Computed values

Compound	Space group	Functional	Mixing energy relative to Li2CaMgCl6 and Li2CaMgBr6 in the R3 structure [meV per atom]
Li2CaMgBr4Cl2	P1	DFT-LDA	5.633